TASK predicts that a two-dimensional structure of Nb2Sn3S6Se4 in Cm, No. 8 (1 layer) has a calculated electronic band gap of 0.30 eV.
vdW-DF-cx predicts that a Ti(La)^{0} center in sodium lanthanum titanate in R3, No. 146 (40-atom cell) has a net magnetic moment of the simulation cell (spin only) of 1 μ_B and a maximum local spin moment of 0.552 μ_B.
HSEsol predicts that the (11-20) surface of CoPtNi3 in R3m (6.4 Å film) has a density of states N(E) averaged over approximately E_F ± 0.2 eV of 0.214 states/eV per atom, a spin polarization ratio near the Fermi energy of 21.49 % and a maximum local spin moment of 2.222 μ_B.
MACE-MPA-0 (machine-learned potential) gives NbNi2(001) in I4/mmm, No. 139 (15.6 Å film) a specific surface energy of 2.31 J m-2.
DFT (PBEsol) predicts that Ag2Cu3In in P3m1 has a density of states N(E) averaged over approximately E_F ± 0.4 eV of 0.314 states/eV per atom.
HSE12s predicts that the (100) surface of KGdTe4 in P4/nbm (10.1 Å film) has an ionization potential of 5.09 eV.
DFT (PBEsol) predicts that BaSr3Ge2As4 in P21, No. 4 has a volume per atom of 27.8 Å³ per atom.
DFT (r2SCAN) predicts that AlGaBi2V4O16 in P1, No. 1 (remark: doubtful) has a hole eff. mass (directional harmonic avg.) of 1.587 m_0.
EAM (force field) gives Co2Ag3Cu3 in R-3m, No. 166 a compression modulus of 130 GPa.
DFT (PBEsol) gives Hf6TiMoC6N2 in Imm2 an E_form of -1.15 eV per atom.
hybrid DFT (HSE06) predicts that a V(O)^{0} center (4-fold site) in Al3PO7 in R3m, No. 160 (33-atom cell) has a maximum host-atom displacement of 0.198 Å.
DFT (PBEsol) gives CePdAl3(100) in I4mm, No. 107 (8.5 Å film) a specific surface energy of 1.54 J m-2.
DFT (r2SCAN) gives a Ga(Hg) center in Cd2Hg2SeTe3 in P-4m2, No. 115 (1 in 8) a cell length a of 4.581 Å, a unit-cell parameter c of 12.83 Å, an average distance from the dopant site to its 4 nearest neighbors of 2.707 Å and a volume change per atom of -0.097 %.
hybrid DFT (HSE06) gives half-Heusler lithium zinc arsenide(110) in F-43m, No. 216 (8.3 Å film) an ionization potential of 4.40 eV.
DFT (PBEsol) predicts that CrRh2Co(100) in I4/mmm, No. 139 (7.4 Å film) (remark: doubtful) has a total magnetic moment per atom of 0.21 μB/atom.
DFT (r2SCAN) gives a Se(S) center (next to 1 Sb) in a sheet of SbS2 (1 in 20) an electron affinity of 3.35 eV.
DFT (PBEsol) gives Ba2CdBi2(100) in Cmc21, No. 36 (5.0 Å film) a specific surface energy of 0.56 J m-2.
OFR2 gives a Sb(As)^{0} center in In4N2AsSb in Pmm2, No. 25 (32-atom cell) a density of states N(E) averaged over approximately E_F ± 0.4 eV of 0.268 states/eV per atom.
r2SCAN+rVV10 gives HfZrGa2 in C2, No. 5 a density of states N(E) averaged over approximately E_F ± 0.4 eV of 0.522 states/eV per atom.
HISS predicts that the (001) surface of RbHgSbSe3 in P21/c (12.6 Å film) has a calculated minimum direct energy gap of 2.275 eV.
HSE06+D3 gives a two-dimensional structure of SnPt3S2Se6 in Pm, No. 6 (2 layers) (remark: doubtful) an electron affinity of 4.72 eV.
DFT (r2SCAN) predicts that a Ru(Fe) center (next to 6 Fe and 2 Mn) in MnFe4Co2 in Fmm2, No. 42 (25% Ru) (remark: doubtful: it relaxed to a cell whose proportions differ from the given one's by over 8%) has a density of states N(E) averaged over approximately E_F ± 0.4 eV of 0.748 states/eV per atom, a spin polarization ratio near the Fermi energy of -13.46 %, a net magnetic moment of the simulation cell (spin only) of 15.78 μ_B and a maximum local spin moment of 3.319 μ_B.
MS1 predicts that Sn substituting for Ga (9-fold site) in CaAg6Ga4 in P-6m2 (1 in 12) has a density of states N(E) averaged over approximately E_F ± 0.4 eV of 0.342 states/eV per atom.
PET-MAD-S 1.6 (machine-learned potential) predicts that Y3Sc2(001) in C2/c, No. 15 (8.3 Å film) has a specific surface energy of 1.30 J m-2.